r2SCAN predicts that Fe3Pb (Fm-3m, no. 225) has a minimum optical phonon frequency ω_min at the Γ point (imaginary modes negative) of 145.5 1/cm.
PBEsol gives ZrCo7Si8 (Pmmm, no. 47) a net spin moment of 0.07 μ_B/atom.
PBE gives AlTaO4 (I-4m2, no. 119) a bulk elastic modulus of 180 GPa.
rev-vdW-DF2 predicts that HfSnS4 (P-3m1, no. 164) has a harmonic average of the effective mass of holes over crystal directions of 0.792 m₀.
SevenNet-l3i5 (machine-learned potential) predicts that Pb3Hf2SnO9 (P4/mmm, no. 123) (remark: without LO-TO splitting) has a highest optical phonon frequency at Γ of 718 1/cm.
SevenNet-l3i5 (machine-learned potential) gives tetragonal BaFe2As2 a ΔH_f of -0.59 eV/atom.
PBE+D3(BJ) predicts that Hf3V2Se8Te2 (P3m1) (+1.5% uniaxial strain along [1-100], other dimensions held) has an average nearest-neighbor distance of 2.628 Å, a minimum first-shell coordination distance d_min of V of 2.534 Å and a distance from vanadium to the furthest atom in its first coordination sphere of 2.560 Å.
WC gives Fe2Ni (I4/mmm, no. 139) (relaxed from Fmmm) a V/N of 11.0 Å^3/atom.
MACE-MPA-0 (machine-learned potential) gives CoRuAl2 (Fm-3m) a V/N of 12.6 Å^3/atom.
PBE gives HfVO4 (Cmmm, no. 65) (-0.5% axial strain in the [001] direction) a V/N of 11.4 Å^3/atom.
PBE predicts that ZrTaV2Co2 (Amm2, no. 38) has a V/N of 14.5 Å^3/atom.
PBE predicts that hieratite (K2SiF6) (-0.8% axial strain in the [001] direction) (remark: doubtful) has a harmonic average of the effective mass of holes over crystal directions of 6.283 m₀.